Calculated properties

We ran SevenNet-l3i5 (machine-learned potential) on Cu3Ti-type SnCu3 (+2.4% (001) biaxial strain) and found that its strain energy per atom is 4.455 meV atom⁻¹ and its average in-plane stress (tensile positive) is 1.997 GPa. We ran Stillinger-Weber (force field) on an atomically thin sheet of W2Se3S (remark: without LO-TO splitting) and found that its highest Γ-point phonon frequency is 462 cm⁻¹.